Simulation summary

| formula | space group | system | method | remark | result |
|---|---|---|---|---|---|
| Mo | Im-3m | palladium as a solute on the (110) face, substitutional Pd on a mid-terrace top-layer Mo site of unreconstructed vicinal (5 4 -1), 11.5 Å wide terraces, one Pd every 8.1 Å along the [1-11] step direction | PBEsol | - | vertical distance above the unrelaxed terrace plane -0.06 Å; closest Pd-Mo contact 2.70 Å |
| atomic N on the (2×1)-reconstructed germanium (100) surface whose dimers each carry one SH and one H, with SH always on the same side of the row | - | coverage 0.78 per nm², reacted: NH2 (with H2 from the surface, on Ge) | RPBE-D3//r2SCAN+rVV10 | not checked against measurements; other products may be lower | ΔE_ads, reactive, from the gas phase (exothermic < 0) -4.75 eV |
| amorphous 3:2:1 indium-gallium-zinc oxide | - | O atom (bonded to 2 In and 2 Ga; 3.64 Å from the defect) at interstitial H (charge -1; as a hydroxyl; nearest metals Ga at 2.4 Å, In at 2.8 Å, Zn at 2.9 Å, Zn at 3.0 Å and Ga at 3.6 Å) | r2SCAN | not checked against measurements; a learned potential made the glass; it may ionize in a larger cell; metals trap two of the electrons, and in HSE06 such forms are almost never as stable as charge +1; includes a lasting rearrangement of the glass; without the cell's charged background, about 0.2 eV higher per unit of positive charge; with the core hole its sign may differ | O 1s BE shift (initial state only) vs. mean O BE of the defect-free film 0.30 eV; initial-state ΔBE(O 1s) vs. the same atom without the defect 0.18 eV |
| cuprite Cu2O | - | Zn-vacancy pair (Zn_Cu–V_O), most stable configuration of each charge state | r2SCAN | not checked against measurements | charge-state +1 relaxation volume, Fermi level pinned to the valence band edge -17.4 Å³; defect relaxation volume in charge state +1 at EF = E_CBM -14.5 Å³; biaxial strain coefficient of the formation energy ((001) plane, tensile strain positive) in charge state +1, Fermi energy at the valence-band maximum 35 meV/%; formation energy strain slope, uniaxial tension ∥ [110], q = +1, EF − E_VBM = 0 7 meV/% |